formula  space group  case  measured  functional  result
LiZnSi  P-6m2  -  -  r²SCAN  formation energy per atom -0.20 eV/atom
chromium(III) oxychloride  Pmmn  -  formation enthalpy -139 kcal/mol  r²SCAN+U+rVV10  formation energy per atom -1.94 eV/atom
(110) magnesium gallate surface  P4122  -  -  r²SCAN  surface formation energy 1.35 J m⁻²
Nb6Si2O11  R-3m  -  -  r²SCAN  mean atomic volume 13.3 Å^3/atom
(001) Ba2Lu2Se5 surface  Cmc21  -  -  r²SCAN  surface formation energy 0.63 J m⁻²
potassium hexafluorovanadate(V)  R-3  -  -  r²SCAN  formation energy per atom -3.11 eV/atom
rutile niobium dioxide  -  -  formation enthalpy -797 kJ/mol (rutile type)  r²SCAN  formation energy per atom -2.74 eV/atom
Lu7As3Se6  P-31m  -  -  r²SCAN  theoretical E_gap 0.55 eV
TaV3SiTe4  Ama2  -  -  PBEsol  shear modulus 12 GPa; E-modulus 30 GPa
GeSi  R-3m  (10-14) surface  -  r²SCAN  surface formation energy 1.27 J m⁻²
(111) B-vanadium pentoxide surface  -  -  -  r²SCAN+U+rVV10  surface formation energy 0.53 J m⁻²
Ca5Ir2ICl  R3m  -  -  r²SCAN  contribution of {001} to the surface area of the equilibrium crystal shape (ECS) 41 %
Sc3MgB4H  P3m1  -  -  r²SCAN  shear modulus 73 GPa; E-modulus 180 GPa
hexagonal YGaO3  P63cm  -  -  r²SCAN+rVV10  formation energy per atom -3.05 eV/atom
ZrRuSe  P4/nmm  -  -  r²SCAN  mass density 7.93 g cm⁻³; cohesion energy 5.60 eV/atom; density of states at the Fermi level 0.646 per eV per atom
SnGeF8  C2/m  -  -  HSE06  theoretical minimum vertical gap between the valence and conduction bands 6.41 eV; theoretical SOC-corrected band gap 6.41 eV